First-principles data

We ran DFT (r2SCAN) on the (110) face of Y3GaO6 (Cmc21) (outermost layer O, subsurface Y, from the bulk band edges) and found that its CBM depth below vacuum is 1.16 eV.
We ran hybrid DFT (HSE06) on the (001) face of keatite (SiO2) (outermost layer a half layer of O, subsurface a half layer of O, O, 3 Si, O, 2 O, 2 O, O, 3 Si, O, 2 O, 2 O, O, 3 Si, O and 2 O, from the bulk band edges) and found that its CBM depth below vacuum is 3.43 eV. When SiO2 (amorphous) is measured, the electron affinity is 0.9 eV (298 K).
When the (11-2) face of In2Se5 (C2/m) (outermost layer Se, subsurface In, from the bulk band edges) is calculated with r²SCAN+rVV10, the CBM depth below vacuum is 4.45 eV.
We ran r²SCAN+U on the (10-1) face of IrV3O9 (C2/c) (outermost layer O, subsurface O, from the bulk band edges) and found that its CBM depth below vacuum is 6.27 eV.
When the (0001) face of Mg3Ta6O11 (P-3m1) (outermost layer a half layer of Mg, subsurface Mg and 3 O, from the bulk band edges) is calculated with DFT (r2SCAN), the CBM depth below vacuum is 2.78 eV.
When the (11-20) surface of Na2PtC2 (P-3m1) (ending in Na2PtC2 over Na2PtC2, from the bulk band edges) is calculated with hybrid DFT (HSE06), the CBM depth below vacuum is 3.55 eV.
We ran DFT (r2SCAN) on the (01-12) surface of CaFe2Ti2(PO4)6 (R3) (ending in 2 O (out of CaO3) over O, from the bulk band edges) and found that its CBM depth below vacuum is 7.25 eV.
When the (11-1) surface of ZrTiO4 (P2/c) (ending in 2 O over O, from the bulk band edges) is calculated with DFT (r2SCAN), the CBM depth below vacuum is 4.20 eV.
When the (031) face of TlF3 (Pnma) (outermost layer 0.5 F (out of 2 F), subsurface a half layer of F, 0.5 F (out of 2 F), a half layer of Tl, a half layer of Tl, 1.5 F (out of 2 F), a half layer of F, F, 1.5 F (out of 2 F) and Tl, from the bulk band edges) is calculated with DFT (r2SCAN), the CBM depth below vacuum is 8.47 eV.
When the (10-14) surface of La2CoMnO6 (R-3) (ending in O over O and La2CoMnO2, from the bulk band edges) is calculated with r²SCAN+U, the CBM depth below vacuum is 4.08 eV.
We ran hybrid DFT (HSE06) on the (01-12) surface of Ag3MnSc3S8 (R-3m) (ending in AgMnScS3 (out of AgMnScS4) over S, from the bulk band edges) and found that its CBM depth below vacuum is 5.09 eV.
When the (010) face of ordered Cd0.75Zn0.25O (Pmn21) (outermost layer Cd2O2, subsurface CdZnO, from the bulk band edges) is calculated with DFT (r2SCAN), the CBM depth below vacuum is 5.43 eV.
We ran DFT (r2SCAN) on the (100) face of K4Na2Si6O15 (C2/c) (outermost layer a half layer of K, subsurface O, from the bulk band edges) and found that its CBM depth below vacuum is 0.35 eV.
We ran DFT (r2SCAN) on the (001) surface of Mg2SnGeP4 (I-4) (ending in half a plane of P over MgSn, from the bulk band edges) and found that its CBM depth below vacuum is 3.75 eV.
We ran DFT (r2SCAN) on the (11-22) face of SrSnTeO6 (P312) (outermost layer O, subsurface O, from the bulk band edges) and found that its CBM depth below vacuum is 4.19 eV.
When the (010) face of La4O4Se3 (Amm2) (outermost layer 2 Se (out of La4O4Se3), subsurface La4O4Se2 (out of La4O4Se3) and La4O4Se3, from the bulk band edges) is calculated with DFT (r2SCAN), the CBM depth below vacuum is 3.73 eV.
When the (11-1) face of Ca2NbMoO6 (C2/m) (outermost layer CaO, subsurface CaO, from the bulk band edges) is calculated with r²SCAN+U, the CBM depth below vacuum is 1.16 eV.
We ran hybrid DFT (HSE06) on the (100) face of Sn2WO5 (P21/c) (outermost layer O, subsurface Sn, from the bulk band edges) and found that its CBM depth below vacuum is 3.27 eV.
When the (11-20) face of ZrNb3O6 (R-3) (outermost layer O, subsurface O, NbO and NbO, from the bulk band edges) is calculated with hybrid DFT (HSE06), the CBM depth below vacuum is 3.62 eV.
When the (001) face of FeSbS (P21/c) (outermost layer Sb, subsurface S, from the bulk band edges) is calculated with DFT (r2SCAN), the CBM depth below vacuum is 3.98 eV.
We ran hybrid DFT (HSE06) on the (100) face of C24H20BNa (I-42m) (outermost layer 2 H, subsurface 2 H, 2 C, 2 H, 2 C, 2 C and 2 C, from the bulk band edges) and found that its CBM depth below vacuum is 1.17 eV.
When the (130) face of BaZrSiO5 (C2/c) (outermost layer 2 O, subsurface O, from the bulk band edges) is calculated with DFT (r2SCAN), the CBM depth below vacuum is 1.89 eV.
When the (31-42) face of Sr6YGa(BO3)6 (R-3) (outermost layer Sr (out of Sr3B3O4), subsurface O, a half layer of O, a half layer of O, Sr2B3O4 (out of Sr3B3O4) and 2 O, from the bulk band edges) is calculated with DFT (r2SCAN), the CBM depth below vacuum is 0.39 eV.
We ran r²SCAN+rVV10 on the (001) face of Rb5GeP3 (Pnma) (outermost layer Rb, subsurface P, from the bulk band edges) and found that its CBM depth below vacuum is 1.17 eV.
We ran hybrid DFT (HSE06) on the (001) face of MgInBr3 (Pnma) (outermost layer Br, subsurface In, from the bulk band edges) and found that its CBM depth below vacuum is 3.48 eV.
We ran hybrid DFT (HSE06) on the (001) face of Ga4TiO8 (C2/m) (outermost layer O, subsurface Ga, from the bulk band edges) and found that its CBM depth below vacuum is 5.12 eV.
When the (010) face of Cu2CdSnSeS3 (Cm) (outermost layer CuS, subsurface CuS, from the bulk band edges) is calculated with DFT (r2SCAN), the CBM depth below vacuum is 5.45 eV.
We ran hybrid DFT (HSE06) on the (11-20) surface of BaSrCaMgSi2O8 (P3m1) (ending in 2 O over BaSrCaMgSi2O4, from the bulk band edges) and found that its CBM depth below vacuum is 0.46 eV.
When the (011) face of MgSn2F6 (P21/c) (outermost layer Sn, subsurface F, from the bulk band edges) is calculated with DFT (r2SCAN), the CBM depth below vacuum is 2.62 eV.
When the (100) face of CaAlSiO4F (C2/c) (outermost layer O, subsurface O and CaAlSiF, from the bulk band edges) is calculated with DFT (r2SCAN), the CBM depth below vacuum is 1.19 eV.
We ran hybrid DFT (HSE06) on the (10-1) face of BaAu2(SO4)4 (C2/m) (outermost layer 2 O, subsurface 2 O and S2O2, from the bulk band edges) and found that its CBM depth below vacuum is 5.74 eV.
When the (110) face of ordered AgTe0.5S1.5 (Cmc21) (outermost layer 2 S, subsurface Ag, from the bulk band edges) is calculated with hybrid DFT (HSE06), the CBM depth below vacuum is 3.64 eV.